DFT results

Formula & Space group & System & Method & Remark & Result \\
\hline
CaMnRhP2 & I-4m2 & - & PET-OMat-S (machine-learned potential) & without LO-TO splitting & highest phonon wavenumber at q = 0 (without LO–TO splitting) 369 cm-1 \\
AlIrNiY$_2$ (100) surface & Imm2, No. 44 & 6.2 Å thick & r²SCAN & - & surface energy σ 1.49 J/m² \\
Mn4Ga4Al3In & Imm2 & - & r²SCAN & - & density of electronic states g(E) within roughly 0.4 eV on either side of the Fermi level 0.450 states/eV per atom; spin polarisation in the vicinity of the Fermi level -21.46 %; maximum spin magnetic moment on a single atom 2.553 μ_B \\
trigonal RhPt$_{2}$Ga$_{2}$ & P-3m1 & (0001) face, 10.4 Å thin film & PBEsol+DMFT & - & max. long-lived d moment (PM state) 0.050 μ_B; largest instantaneous d-shell magnetic moment 1.162 μ_B; QP mass enhancement 1.055 \\
monoclinic GaAlP$_{2}$ & P2$_{1}$/m & - & r²SCAN & - & volume per atom 20.7 Å³ per atom \\
hexagonal Co$_{3}$Pd & P6$_{3}$/mmc & (10-10) face, 8.9 Å thin film & GGA-PBEsol & - & computed VBM–CBM gap 0.00 eV \\
MgPd8 & I4/mmm & (110) surface, 11.7 Å film & GGA-PBEsol & - & work function 5.11 eV \\
Ta3WSe8 & Cm & sheet, 2 layers & r2SCAN+D3(BJ) & - & energy of cleavage 0.49 J/m² \\
cubic Ti$_{3}$Ir & Fm-3m & (110) face, 4.4 Å thin film & r2SCAN+SOC & - & surface energy σ 2.05 J/m² \\
HfRhSn & P-62c & neutral Sn-on-Rh antisite (9-fold site), 36-atom cell & GGA-PBEsol & - & density of electronic states g(E) within roughly 0.4 eV on either side of the Fermi level 0.489 states/eV per atom \\
monoclinic Hf$_{3}$TiS$_{7}$Se & Cm & neutral missing S atom (v$_{\mathrm{S}}$) (site 6 of 7), 36-atom supercell & r2SCAN+D3(BJ) & - & mean radial displacement of the defect's first coordination shell (positive outward) 0.350 angstrom; displacement d$_{max}$ of the most displaced host atom 0.381 angstrom \\
Nb$_{4}$AlC$_{3}$ MAX phase & - & O-on-C substitution (O$_{\mathrm{C}}$) (site 1 of 2), 4.17% O doping & r²SCAN & - & density of electronic states g(E) within roughly 0.4 eV on either side of the Fermi level 0.336 states/eV per atom \\